Formula & Space group & Functional & Result & observed \\
\hline
As2 S1 Sc3 & Immm, No. 71 & r²SCAN & crystal density 4.47 g/cm3; formation energy with respect to competing phases -6 meV/atom; density of states at the Fermi level 0.28 per eV per atom & - \\
Ba2 O6 Sr1 U1 & R-3, No. 148 & r²SCAN & crystal density 6.63 g/cm3; formation energy with respect to competing phases 7 meV/atom; cohesive energy (E$_{coh}$) 6.18 eV/atom & - \\
Ga1 Ir1 O4 & I4$_{1}$md, No. 109 & r²SCAN & crystal density 8.75 g/cm3; cohesive energy (E$_{coh}$) 4.91 eV/atom; density of states at the Fermi level 0.125 per eV per atom & - \\
indium monosulfide & Pnnm, No. 58 & r²SCAN & crystal density 4.91 g/cm3; formation energy with respect to competing phases -37 meV/atom; cohesive energy (E$_{coh}$) 3.38 eV/atom & density 5.2 g/cm³ (orthorhombic, 298 K) \\
CuAlSiSe4 & I-4 & r²SCAN & crystal density 4.43 g/cm3; formation energy with respect to competing phases 9 meV/atom; cohesive energy (E$_{coh}$) 3.83 eV/atom & CuAlSiSe4 (tetragonal): density 4.23 g/cm³ \\
O6 Ru1 Sr4 & R-3c, No. 167 & r²SCAN & crystal density 5.59 g/cm3; formation energy with respect to competing phases -2 meV/atom; cohesive energy (E$_{coh}$) 5.35 eV/atom & - \\
K2NaTlO3 & P21/c & r²SCAN & crystal density 4.49 g/cm3; formation energy with respect to competing phases 1 meV/atom; cohesive energy (E$_{coh}$) 3.18 eV/atom & - \\
In3 Li1 Sr4 & R-3m, No. 166 & r2SCAN+rVV10 & crystal density 4.36 g/cm3; formation energy with respect to competing phases 16 meV/atom; cohesive energy (E$_{coh}$) 2.60 eV/atom; density of states at the Fermi level 0.56 per eV per atom & - \\
Ba3Pt4As4 & Immm & r²SCAN & crystal density 9.42 g/cm3; formation energy with respect to competing phases 56 meV/atom; cohesive energy (E$_{coh}$) 4.66 eV/atom; density of states at the Fermi level 0.36 per eV per atom & - \\
Ag1 Cd1 Ga1 Te3 & Cm, No. 8 & r²SCAN & crystal density 5.78 g/cm3; formation energy with respect to competing phases 21 meV/atom; cohesive energy (E$_{coh}$) 2.66 eV/atom & - \\
michenerite (BiPdTe) & - & r²SCAN & crystal density 9.68 g/cm3; formation energy with respect to competing phases -31 meV/atom; cohesive energy (E$_{coh}$) 3.23 eV/atom; density of states at the Fermi level 0.47 per eV per atom & density 10 g/cm³ (michenerite) \\
B4 magnesium selenide & - & r²SCAN & crystal density 3.26 g/cm3; formation energy with respect to competing phases -728 meV/atom; cohesive energy (E$_{coh}$) 3.59 eV/atom & MgSe (phase not stated): cohesive energy 662 kJ/mol (heats of formation); MgSe (rock salt, Fm-3m): density 4.21 g/cm³ \\
Lu3 S1 Sb2 & P-3m1, No. 164 & r²SCAN & crystal density 8.87 g/cm3; formation energy with respect to competing phases 45 meV/atom; cohesive energy (E$_{coh}$) 4.96 eV/atom; density of states at the Fermi level 0.24 per eV per atom & - \\
Ge1 Rh4 Zn3 & P4/mmm, No. 123 & r²SCAN & crystal density 10.61 g/cm3; formation energy with respect to competing phases 11 meV/atom; cohesive energy (E$_{coh}$) 4.31 eV/atom; density of states at the Fermi level 0.28 per eV per atom & - \\
Be1 Cs2 O2 & P2$_{1}$/c, No. 14 & r2SCAN+rVV10 & crystal density 4.80 g/cm3; formation energy with respect to competing phases -14 meV/atom; cohesive energy (E$_{coh}$) 4.25 eV/atom & - \\
Bi2 Ca1 Se4 & Pm, No. 6 & r²SCAN & crystal density 6.23 g/cm3; formation energy with respect to competing phases 38 meV/atom; cohesive energy (E$_{coh}$) 3.33 eV/atom & - \\